- CsCl-type CoAl: LAK DOS within ~0.2 eV of E_F 0.326 states/eV per atom, mean Fermi speed 2.801 10⁵ m/s
- C15 ZrV2 in Fd-3m, on the lattice of ZrMo2: DFT-r2SCAN DOS within ~0.2 eV of E_F 2.724 states/eV per atom
- PtNiTe2 in R3m, +0.75% biaxial strain in the (0001) plane: DFT (LDA) DOS within ~0.2 eV of E_F 0.546 states/eV per atom, mean Fermi speed 6.492 10⁵ m/s, strain-induced change in total energy 1.151 meV atom⁻¹, mean in-plane stress σ_∥ (positive = tensile) 1.188 GPa
- MnWF6 in R-3, +0.8% biaxial strain in the (0001) plane: DFT-PBE DOS within ~0.2 eV of E_F 0.828 states/eV per atom, spin polarisation near the Fermi level -100 %, highest spin moment of any atom 4.518 μB
- delta-NbN: DFT-PBE DOS within ~0.2 eV of E_F 0.497 states/eV per atom, mean Fermi speed 8.185 10⁵ m/s, relative energy E_rel vs. the WC-type polymorph 174.9 meV atom⁻¹
- RbNiFeAs2 in I-4m2, on the lattice of KNiFeAs2: LAK DOS within ~0.2 eV of E_F 0.398 states/eV per atom
- ZrTa2TiSi4 in Pmm2, +1.5% uniaxial strain along [010]: DFT-r2SCAN DOS within ~0.2 eV of E_F 0.498 states/eV per atom
- Zr6FeTe2 in P-62m, +3% strain applied along the [1-100] axis: rev-vdW-DF2 DOS within ~0.2 eV of E_F 0.796 states/eV per atom
- Zr2MoRu3Si3 in Amm2, (001) in-plane biaxial strain of +1.5%: AM05 DOS within ~0.2 eV of E_F 0.627 states/eV per atom
- WTaSiN in Pmm2: LDA (VWN) DOS within ~0.2 eV of E_F 0.388 states/eV per atom, mean Fermi speed 4.441 10⁵ m/s
- Nb3Sn in Pm-3m: WC DOS within ~0.2 eV of E_F 1.006 states/eV per atom
- VMoSe3Te in P3m1, using the WMoSe3Te cell parameters: rev-vdW-DF2 DOS within ~0.2 eV of E_F 0.343 states/eV per atom, spin polarisation near the Fermi level -38.97 %, highest spin moment of any atom 0.873 μB
- rock-salt ZrN in Fm-3m: DFT (LDA) DOS within ~0.2 eV of E_F 0.329 states/eV per atom, mean Fermi speed 10.30 10⁵ m/s
- NbSTe in P-6m2, on the lattice of TiSTe: optB86b-vdW DOS within ~0.2 eV of E_F 1.183 states/eV per atom
- C54 TiSi2 in Fddd, +1.5% uniaxial strain along [100], other dimensions held: DFT-PBEsol DOS within ~0.2 eV of E_F 0.377 states/eV per atom
- Sr2RuPbO6 in P4/mmm: DFT-r2SCAN (remark: doubtful) DOS within ~0.2 eV of E_F 0.131 states/eV per atom, spin polarisation near the Fermi level -20.68 %, highest spin moment of any atom 2.128 μB
- Zn3Bi2 in Pn-3m: DFT-PBE (remark: doubtful) DOS within ~0.2 eV of E_F 0.284 states/eV per atom
- Ga2Al2N3As in Cm: DFT-PBEsol DOS within ~0.2 eV of E_F 0.047 states/eV per atom
- RuNi in R-3m: DFT-PBE DOS within ~0.2 eV of E_F 1.375 states/eV per atom, mean Fermi speed 3.576 10⁵ m/s, structural energy difference relative to the P3m1 form 13.94 meV atom⁻¹
- layered perovskite Sr2MoO4 in I4/mmm: DFT-r2SCAN DOS within ~0.2 eV of E_F 0.335 states/eV per atom
- tetragonal BaFe2As2 in I4/mmm, -1.2% biaxial strain in the (001) plane: DFT (LDA) DOS within ~0.2 eV of E_F 0.733 states/eV per atom
- HfZrTiN3 in I4mm, (100) in-plane biaxial strain of +0.75%: DFT-PBE DOS within ~0.2 eV of E_F 0.349 states/eV per atom
- NiCu2Zn in P4/mmm: DFT-r2SCAN DOS within ~0.2 eV of E_F 0.267 states/eV per atom, mean Fermi speed 6.904 10⁵ m/s
- TaNbWC3 in P3m1, -1.5% biaxial strain in the (0001) plane: DFT-r2SCAN DOS within ~0.2 eV of E_F 0.379 states/eV per atom, strain-induced change in total energy 9.192 meV atom⁻¹, mean in-plane stress σ_∥ (positive = tensile) -9.299 GPa
- PtCu in Pm-3m: DFT (LDA) DOS within ~0.2 eV of E_F 1.009 states/eV per atom, mean Fermi speed 3.206 10⁵ m/s, structural energy difference relative to the Amm2 form -231.0 meV atom⁻¹
- HfZrNbN3 in I4mm, +1.6% (001) biaxial strain, out-of-plane dimension fixed: DFT-PBE DOS within ~0.2 eV of E_F 0.368 states/eV per atom, strain-induced change in total energy 12.06 meV atom⁻¹, mean in-plane stress σ_∥ (positive = tensile) 10.24 GPa
- hcp K in P63/mmc: DFT-PBEsol DOS within ~0.2 eV of E_F 0.735 states/eV per atom, mean Fermi speed 7.929 10⁵ m/s, G_H 1.34 GPa, Hill-averaged Young's modulus 3.58 GPa, total energy with respect to the body-centered cubic phase 2.11 meV atom⁻¹, isotropic Poisson ratio (VRH) 0.339 [experiment: K (Im-3m): Young's modulus 3.4 GPa; K (bcc, Im-3m): shear modulus 1.3 GPa, Poisson's ratio 0.35]
- ZrTiSi2 in P2_1/m: TPSS DOS within ~0.2 eV of E_F 0.296 states/eV per atom
- PtNi3SiGe3 in Pm, (001) in-plane biaxial strain of -2%: DFT-PBEsol DOS within ~0.2 eV of E_F 0.332 states/eV per atom, strain-induced change in total energy 9.796 meV atom⁻¹, mean in-plane stress σ_∥ (positive = tensile) -5.511 GPa
- WAsF in P-6m2: LAK DOS within ~0.2 eV of E_F 0.706 states/eV per atom
- GeCSi6 in Cm, -3.6% (100) biaxial strain, out-of-plane dimension fixed: rSCAN DOS within ~0.2 eV of E_F 0.089 states/eV per atom
- 1T-TiSSe in P3m1: DFT-r2SCAN DOS within ~0.2 eV of E_F 0.169 states/eV per atom, mean Fermi speed 2.829 10⁵ m/s